Task: estimate the PBE0 result for magnesium titanium oxide (Mg₂Ti₃O₈) (P1̄, #2).
Answer: frequency of the lowest Γ-point optical mode 101 cm⁻¹ and max. Gamma-point phonon frequency (incl. LO/TO splitting) 842 cm⁻¹